Computed values

## InGa3Al2N6 in P3m1, -2.25% biaxial strain in the (0001) plane, other dimensions held
DFT (PBEsol) results
mean distance to the nearest neighbour: 1.912 Å
shortest distance from N to its first shell of neighbours: 1.850 Å
longest distance from N to its first shell of neighbours: 2.143 Å

## half-Heusler CdLiP
DFT (PBEsol) results
density: 4.522 g/cm³
mean distance to the nearest neighbour: 2.617 Å
lattice constant a: 6.044 Å
mean distance from the Cd site to its 4 nearest neighbours: 2.617 Å
observed: a = 6.087 Å (MgAgAs type)

## CoS6Sr2W in Fm-3m
DFT-LDA results
density of states within about 0.2 eV of the Fermi level: 0.668 states/eV per atom
spin polarisation near the Fermi level: -28.12 %
largest spin moment on one atom: 1.059 μB

## CGe3Si3 in Cm
PET-MAD-S 1.6 (machine-learned potential) results
energy of formation: 0.22 eV/atom

## MoCo2Ni in Pmm2
DFT (PBE) results
energy of formation: 0.05 eV/atom

## CsCl-type CoTi
DFT (PBE) results
remark: doubtful
volume: 13.1 Å³/atom

## MgO3Ti in P4mm, under 10 GPa
GW (G0W0 from PBE) results
theoretical smallest direct gap: 4.882 eV
observed: MgO3Ti (R-3) at ambient pressure: band gap = 3.7 eV (298 K)

## cristobalite-type BPO4 in I-4
HSE06@PBE results
theoretical band gap: 9.57 eV

## HfSe3TeZr in P3m1, -1% biaxial strain parallel to (0001)
r2SCAN+D3(BJ) results
lattice constant a: 3.775 Å
lattice constant c: 12.74 Å
density: 6.698 g/cm³
mean distance to the nearest neighbour: 2.703 Å
shortest distance from Se to its first shell of neighbours: 2.642 Å
longest distance from Se to its first shell of neighbours: 2.689 Å

## Ta2CrSi6 in C222
PET-OMat-S (machine-learned potential) results
energy of formation: -0.38 eV/atom

## Cd2Cl3Hg2I5 in Pmm2, +3% biaxial strain parallel to (001)
rSCAN results
hole mass (harmonic mean over directions): 0.967 m_e

## ordered Si0.5Ge0.5 in Pmma, +2% biaxial strain parallel to (010)
Tersoff (force field) results
volume: 21.9 Å³/atom